Task: estimate the RPBE at r²SCAN's lattice result for Ge on Al's site next to interstitial N in wurtzite AlN (P63mc) (charge 0, Cs symmetry).
Answer: d(N–N) at the defect 1.481 Å